DFT results

Formula	Space group	System	Method	Remark	Result
CeFeCoP2	I-4m2	(100) surface, 7.5 Å film	PBEsol	doubtful	D(E) averaged from about 0.2 eV below to about 0.2 eV above EF 1.316 states/eV per atom
ordered PtGe₀.₅Si₀.₅	Pmn2₁	(100) facet, film thickness 5.5 Å	PBE	-	D(E) averaged from about 0.2 eV below to about 0.2 eV above EF 0.473 states/eV per atom
Al2MnCu	P4/mmm	-	PBEsol	-	D(E) averaged from about 0.2 eV below to about 0.2 eV above EF 0.454 states/eV per atom; Fermi-surface average of vF 4.288 10⁵ m/s; spin polarization near the Fermi level -16.38 %; maximum local spin moment 2.061 μB
AuGa₂	Fm3̄m	(111) facet, film thickness 10.5 Å	PBEsol+D3	-	D(E) averaged from about 0.2 eV below to about 0.2 eV above EF 0.438 states/eV per atom